First-principles data

Calculations on dissolved Ti in OsAl (space group Pm-3m) (rich limits set by the pure elements or spontaneous vacancies, ignoring other compounds) with PBEsol on r2SCAN geometries (remark: the same calculation in r2SCAN missed its lab check) yield an equilibrium activation energy of diffusion by Al vacancies, from its most stable site (Os-rich) of 6.70 eV and an equilibrium activation energy of diffusion by Al vacancies, from its most stable site (Al-rich) of 7.43 eV. With r2SCAN, we obtain for Cd dissolved in cubic purple plague (AuAl2) (space group Fm-3m) (rich limits from the elemental reference phases or the onset of spontaneous vacancy formation, neglecting secondary compound phases) (remark: this method missed its lab check) an equilibrium activation energy of diffusion by Al vacancies, from its most stable site (Au-rich) of 2.17 eV and an equilibrium activation energy of diffusion by Al vacancies, from its most stable site (Al-rich) of 2.98 eV.